Task: estimate the HSE06 result for magnesium-site cobalt (CoMg) in rock-salt MgO (spin-polarized, total moment 2 μB at charge state +1 and 3 μB at charge state 0, not the lowest-energy structure but a metastable one at charge state +1) (remark: a lower electronic state was found; such energies were too low in their lab check).
Answer: vertical photoluminescence energy for electron capture at charge +1 3.55 eV, E_abs for electron photoemission to the conduction band from q = 0 (vertical) 6.47 eV, vertical optical emission energy, defect to valence band, charge 0 before capture 0.07 eV and Franck-Condon photoionization energy for hole release from charge +1 2.99 eV

Q: What does HISS give for Pt on Si's site next to interstitial F in diamond cubic Si (space group Fd-3m) (net spin 0 μB at charge +1 and 1 μB at charge 0, in a metastable form at charge 0) (remark: it has rearranged away from the named sites; such values missed their lab check)?
A: The vertical photoluminescence energy for electron capture at charge +1 is 0.29 eV, the E_abs for electron photoemission to the conduction band from q = 0 (vertical) is 0.48 eV, the vertical optical emission energy, defect to valence band, charge 0 before capture is 0.94 eV and the Franck-Condon photoionization energy for hole release from charge +1 is 1.13 eV.

Task: estimate the HISS result for a boron interstitial (B_i) in quartz (SiO2) (space group P3221, No. 154) (spin-polarized, total moment 1 μB at charge state +2 and 0 μB at charge state +1, not the lowest-energy structure but a metastable one at charge state +1) (remark: one charge is never the lowest (negative U); such values missed their lab check).
Answer: vertical photoluminescence energy for electron capture at charge +2 1.92 eV, E_abs for electron photoemission to the conduction band from q = +1 (vertical) 7.95 eV, vertical optical emission energy, defect to valence band, charge +1 before capture 1.02 eV and Franck-Condon photoionization energy for hole release from charge +2 7.06 eV

Q: What does r²SCAN give for the boron–silicon complex (BSi–SiN) in β-Si3N4 (space group P63/m, No. 176) (on N bonded to 3 Si at 1.73 Å on average, magnetization 1 μB per cell at charge +1 and 0 μB per cell at charge 0) (remark: the same atoms are lower as another defect; such energies were too low in their lab check)?
A: The vertical photoluminescence energy for electron capture at charge +1 is 2.82 eV, the E_abs for electron photoemission to the conduction band from q = 0 (vertical) is 4.69 eV, the vertical optical emission energy, defect to valence band, charge 0 before capture is 0.30 eV and the Franck-Condon photoionization energy for hole release from charge +1 is 2.17 eV.

Q: What does HSE06 give for Rh on In's site in bixbyite In2O3 (space group Ia-3) (on the In site with 6 O neighbours at a mean 2.18 Å, net spin 2 μB at charge +2 and 1 μB at charge +1) (remark: such energies were too low in their lab check)?
A: The vertical photoluminescence energy for electron capture at charge +2 is 1.30 eV.

Task: estimate the DD-r²SCAN result for the nitrogen–nitrogen complex (NO–NO) in monoclinic HfO2 (on O bonded to 3 Hf at 2.08 Å on average and O bonded to 3 Hf at 2.08 Å on average, magnetization 1 μB per cell at charge +3 and 2 μB per cell at charge +2, not the lowest-energy form at charge +3) (remark: it has rearranged away from the named sites; the spin is unsure; the host also self-traps holes; such values missed their lab check).
Answer: vertical optical emission energy, defect to valence band, charge +2 before capture 0.88 eV and Franck-Condon photoionization energy for hole release from charge +3 3.68 eV

Q: What does HISS give for silicon-site gold (AuSi) in 3C-SiC (N↑ − N↓ equivalent to 1 μB at q = +2 and 2 μB at q = +1) (remark: such values missed their lab check)?
A: The vertical photoluminescence energy for electron capture at charge +2 is 2.33 eV and the Franck-Condon photoionization energy for hole release from charge +2 is 0.42 eV.

Task: estimate the DD-r²SCAN result for the silicon–vacancy pair (SiGe–VGe) in diamond-cubic Ge (space group Fd-3m, No. 227) (spin-polarized, total moment 0 μB at charge state 0 and 1 μB at charge state -1, not the lowest-energy structure but a metastable one at charge state -1) (remark: the spin is unsure; the pair isn't bound at some charges; depends on the cell's size; such values missed their lab check).
Answer: vertical photoluminescence energy for electron capture at charge 0 0.49 eV, E_abs for electron photoemission to the conduction band from q = -1 (vertical) 0.53 eV, vertical optical emission energy, defect to valence band, charge -1 before capture 0.18 eV and Franck-Condon photoionization energy for hole release from charge 0 0.21 eV

Task: estimate the DD-r²SCAN result for the magnesium–vacancy complex (MgHf–VO) in ordered Hf0.5Zr0.5O2 (space group Pc, No. 7) (O site, CN = 2 Hf + 1 Zr, ⟨d⟩ = 2.11 Å, M = 1 μB (q = -1) and 0 μB (q = -2), metastable geometry for q = -2) (remark: the host also self-traps holes; such values missed their lab check).
Answer: vertical optical emission energy, defect to valence band, charge -2 before capture 4.25 eV and Franck-Condon photoionization energy for hole release from charge -1 6.10 eV

Task: estimate the HSE06 result for zirconium-site silver (AgZr) in baddeleyite (ZrO2) (N↑ − N↓ equivalent to 0 μB at q = -1 and 1 μB at q = -2) (remark: the host also self-traps holes; such energies were too low in their lab check).
Answer: vertical optical emission energy, defect to valence band, charge -2 before capture 0.91 eV and Franck-Condon photoionization energy for hole release from charge -1 3.28 eV

Q: What does DD-r²SCAN give for Mo on Ti's site in rutile TiO2 (space group P42/mnm) (net spin 0 μB at charge +2 and 1 μB at charge +1) (remark: depends on the cell's size; the host also self-traps holes; such values missed their lab check)?
A: The vertical optical emission energy, defect to valence band, charge +1 before capture is 1.18 eV and the Franck-Condon photoionization energy for hole release from charge +2 is 3.27 eV.

Task: estimate the HSE06 result for a tungsten interstitial (W_i) in alpha-Al2O3 (N↑ − N↓ equivalent to 0 μB at q = +4 and 1 μB at q = +3) (remark: the same atoms are lower as another defect; one charge is never the lowest (negative U); the spin is unsure; it has rearranged away from the named sites; such energies were too low in their lab check).
Answer: vertical photoluminescence energy for electron capture at charge +4 3.82 eV, E_abs for electron photoemission to the conduction band from q = +3 (vertical) 6.15 eV, vertical optical emission energy, defect to valence band, charge +3 before capture 1.96 eV and Franck-Condon photoionization energy for hole release from charge +4 4.30 eV

Q: What does HSE06 give for Ir on Ga's site in beta-Ga2O3 (space group C2/m) (on the Ga site with 6 O neighbours at a mean 2.00 Å, net spin 2 μB at charge +2 and 1 μB at charge +1) (remark: the host also self-traps holes; such energies were too low in their lab check)?
A: The vertical optical emission energy, defect to valence band, charge +1 before capture is 0.31 eV and the Franck-Condon photoionization energy for hole release from charge +2 is 1.84 eV.

Task: estimate the DD-r²SCAN result for Sc on La's site in hexagonal La2O3 (space group P-3m1) (net spin 1 μB at charge +1 and 0 μB at charge 0) (remark: such values missed their lab check).
Answer: vertical photoluminescence energy for electron capture at charge +1 3.79 eV and E_abs for electron photoemission to the conduction band from q = 0 (vertical) 5.95 eV

Q: What does HISS give for aluminum-site vanadium in wurtzite AlN (space group P63mc, No. 186) (N↑ − N↓ equivalent to 1 μB at q = +1 and 2 μB at q = 0) (remark: such values missed their lab check)?
A: The vertical photoluminescence energy for electron capture at charge +1 is 3.29 eV, the E_abs for electron photoemission to the conduction band from q = 0 (vertical) is 5.13 eV, the vertical optical emission energy, defect to valence band, charge 0 before capture is 1.48 eV and the Franck-Condon photoionization energy for hole release from charge +1 is 3.32 eV.

Q: What does HSE06 give for titanium-site cobalt (CoTi) in antiferrodistortive SrTiO3 (spin-polarized, total moment 1 μB at charge state 0 and 2 μB at charge state -1, not the lowest-energy structure but a metastable one at charge state -1) (remark: the spin is unsure; a lower electronic state was found; depends on the cell's size; may include a distortion of the host itself; such energies were too low in their lab check)?
A: The vertical photoluminescence energy for electron capture at charge 0 is 1.07 eV, the E_abs for electron photoemission to the conduction band from q = -1 (vertical) is 3.30 eV, the vertical optical emission energy, defect to valence band, charge -1 before capture is 0.06 eV and the Franck-Condon photoionization energy for hole release from charge 0 is 2.29 eV.

Q: What does HISS give for Mn on Ga's site next to Sn on Ga's site in wurtzite GaN (space group P63mc) (net spin 4 μB at charge +1 and 5 μB at charge 0) (remark: such values missed their lab check)?
A: The vertical photoluminescence energy for electron capture at charge +1 is 1.96 eV, the E_abs for electron photoemission to the conduction band from q = 0 (vertical) is 3.48 eV, the vertical optical emission energy, defect to valence band, charge 0 before capture is 0.58 eV and the Franck-Condon photoionization energy for hole release from charge +1 is 2.10 eV.

Q: What does HISS give for germanium-site nickel (NiGe) in rutile GeO2 (N↑ − N↓ equivalent to 0 μB at q = 0 and 1 μB at q = -1) (remark: such values missed their lab check)?
A: The vertical photoluminescence energy for electron capture at charge 0 is 2.54 eV, the E_abs for electron photoemission to the conduction band from q = -1 (vertical) is 4.69 eV, the vertical optical emission energy, defect to valence band, charge -1 before capture is 0.35 eV and the Franck-Condon photoionization energy for hole release from charge 0 is 2.50 eV.

Q: What does DD-r²SCAN give for a boron monovacancy (VB) in BN (space group F-43m, No. 216) (N↑ − N↓ equivalent to 1 μB at q = -2 and 0 μB at q = -3) (remark: such values missed their lab check)?
A: The vertical photoluminescence energy for electron capture at charge -2 is 2.12 eV, the E_abs for electron photoemission to the conduction band from q = -3 (vertical) is 3.37 eV, the vertical optical emission energy, defect to valence band, charge -3 before capture is 3.31 eV and the Franck-Condon photoionization energy for hole release from charge -2 is 4.56 eV.

Task: estimate the r²SCAN result for Cr on Ga's site in zinc-blende GaSb (space group F-43m) (net spin 3 μB at charge 0 and 4 μB at charge -1) (remark: may be a broken-symmetry spin state; such energies were too low in their lab check).
Answer: vertical photoluminescence energy for electron capture at charge 0 0.07 eV, E_abs for electron photoemission to the conduction band from q = -1 (vertical) 0.20 eV, vertical optical emission energy, defect to valence band, charge -1 before capture 0.22 eV and Franck-Condon photoionization energy for hole release from charge 0 0.35 eV

Q: What does HISS give for W on C's site in C (space group Fd-3m) (net spin 2 μB at charge 0 and 1 μB at charge -1) (remark: such values missed their lab check)?
A: The vertical photoluminescence energy for electron capture at charge 0 is 1.18 eV, the E_abs for electron photoemission to the conduction band from q = -1 (vertical) is 1.23 eV, the vertical optical emission energy, defect to valence band, charge -1 before capture is 4.79 eV and the Franck-Condon photoionization energy for hole release from charge 0 is 4.84 eV.

Task: estimate the DD-r²SCAN result for Fe on Si's site in Si2N2O (space group Cmc21) (net spin 5 μB at charge -1 and 4 μB at charge -2) (remark: such values missed their lab check).
Answer: vertical photoluminescence energy for electron capture at charge -1 1.60 eV, E_abs for electron photoemission to the conduction band from q = -2 (vertical) 3.26 eV, vertical optical emission energy, defect to valence band, charge -2 before capture 4.79 eV and Franck-Condon photoionization energy for hole release from charge -1 6.45 eV

Task: estimate the HISS result for antisite phosphorus on the indium sublattice (PIn) in zinc-blende InP (space group F-43m, No. 216) (spin-polarized, total moment 1 μB at charge state +1 and 0 μB at charge state 0, not the lowest-energy structure but a metastable one at charge state 0) (remark: such values missed their lab check).
Answer: vertical photoluminescence energy for electron capture at charge +1 0.16 eV, E_abs for electron photoemission to the conduction band from q = 0 (vertical) 0.66 eV, vertical optical emission energy, defect to valence band, charge 0 before capture 1.07 eV and Franck-Condon photoionization energy for hole release from charge +1 1.57 eV

Task: estimate the HISS result for gallium-site silver (AgGa) in cubic GaAs (N↑ − N↓ equivalent to 1 μB at q = -1 and 0 μB at q = -2) (remark: such values missed their lab check).
Answer: vertical photoluminescence energy for electron capture at charge -1 0.91 eV, E_abs for electron photoemission to the conduction band from q = -2 (vertical) 1.18 eV, vertical optical emission energy, defect to valence band, charge -2 before capture 0.54 eV and Franck-Condon photoionization energy for hole release from charge -1 0.81 eV

Task: estimate the DD-r²SCAN result for zinc-site nickel (NiZn) in sphalerite (ZnS) (N↑ − N↓ equivalent to 2 μB at q = 0 and 1 μB at q = -1) (remark: such values missed their lab check).
Answer: vertical photoluminescence energy for electron capture at charge 0 0.89 eV, E_abs for electron photoemission to the conduction band from q = -1 (vertical) 1.42 eV, vertical optical emission energy, defect to valence band, charge -1 before capture 2.52 eV and Franck-Condon photoionization energy for hole release from charge 0 3.04 eV